First-principles data

According to PBEsol, Be4ZnTe5 [I-4m2, tetragonal] has an incompressibility of 58 GPa.
At the PBEsol level, AgInTe2 [I-42d, tetragonal] shows an incompressibility of 44 GPa. In the lab, it shows a bulk modulus of 29.6 GPa (chalcopyrite).
At the MACE-MPA-0 (machine-learned potential) level, Ga7NP3As3 [R3m, rhombohedral] shows an incompressibility of 75 GPa.
According to PET-OMAD-S (machine-learned potential), BaPt3Cu2 [P6/mmm, hexagonal] has an incompressibility of 133 GPa.